Task: estimate the DD-r2SCAN result for Ti on Hf's site next to interstitial Li in monoclinic HfO2 (P21/c) (net spin 1 μB at charge 0 and 2 μB at charge -1) (remark: such values missed their lab check).
Answer: relaxation energy (charge 0, from the geometry of charge -1) 0.98 eV, Huang Rhys factor (charge 0, from the geometry of charge -1) 17, effective phonon energy (charge 0, along the 0/-1 configuration coordinate) 50 meV, relaxation energy (charge -1, from the geometry of charge 0) 0.95 eV, Huang Rhys factor (charge -1, from the geometry of charge 0) 18 and effective phonon energy (charge -1, along the 0/-1 configuration coordinate) 46 meV

Q: What does HISS give for the Sn_Ga-V_Ga complex in InGaZnO4 (indium gallium zinc oxide) (P2/m, No. 10) (with its cations ordered, net spin 1 μB at charge +1 and 2 μB at charge 0, in a metastable form at charge +1) (remark: may be a broken-symmetry spin state; one charge is never the lowest (negative U); the spin is unsure; such values missed their lab check)?
A: The relaxation energy (charge +1, from the geometry of charge 0) is 1.21 eV, the Huang Rhys factor (charge +1, from the geometry of charge 0) is 37, the effective phonon energy (charge +1, along the +1/0 configuration coordinate) is 29 meV, the relaxation energy (charge 0, from the geometry of charge +1) is 1.29 eV, the Huang Rhys factor (charge 0, from the geometry of charge +1) is 36 and the effective phonon energy (charge 0, along the +1/0 configuration coordinate) is 32 meV.